crystal; symmetry; case; method; remark; result
NiRuSn2Ta2; I-42d; -; MACE-MPA-0 (machine-learned potential); -; "isotropic shear modulus μ (Hill approximation) 56.47 GPa; aggregate Young's modulus Y (VRH) 153.7 GPa; C11 275.9 GPa; C12 145.3 GPa; C13 136.2 GPa; C33 272.4 GPa"
CsF6Ge2Rb; Pm; -; PET-MAD-S 1.6 (machine-learned potential); -; lowest zone-centre optic mode frequency (negative when imaginary) 24.20 1/cm
Cd4SSe2Te; P-4m2; at a pressure of 2 GPa; DFT-r2SCAN; -; computed minimum direct band gap 1.030 eV
Ga4NAs3; Amm2; -; GFN1-xTB (tight binding); -; lowest zone-centre optic mode frequency (negative when imaginary) 44.11 1/cm
AgGaZr2; P4/mmm; -; r²SCAN+SOC; -; "density of states N(E) averaged over approximately EF ± 0.2 eV 0.818 states/eV per atom; Fermi velocity averaged over the Fermi surface 3.856 10⁵ m/s"
H6IrPbRb; P3m1; -; DFT-HSE06; -; computed energy band gap 2.83 eV
CdMgSTe; Pm; -; PET-MAD-S 1.6 (machine-learned potential); without LO-TO splitting; maximum zone-center phonon frequency (no LO-TO splitting) 334 1/cm
ScBiS3; P21/m; -; DFT-PBEsol; -; formation enthalpy -1.16 eV/atom
LiS2Sc; P-3m1; -; PET-OMAD-S (machine-learned potential); -; atomic volume 17.4 Å³ per atom
AlAs3BGa; P3m1; -; DFT-PBEsol; -; "C33 196.1 GPa; C44 44.01 GPa; Voigt-Reuss-Hill Poisson ratio ν_VRH 0.245; empirical-model Hv 7.611 GPa; longitudinal wave speed cL in a polycrystal 5.649 km/s; transverse acoustic velocity vT in polycrystalline form 3.280 km/s"
GaAlS3; R32; -; PET-OMAD-S (machine-learned potential); -; atomic volume 17.5 Å³ per atom
BaNi2Si2; C2/m; -; OFR2; -; density of states N(E) averaged over approximately EF ± 0.2 eV 0.389 states/eV per atom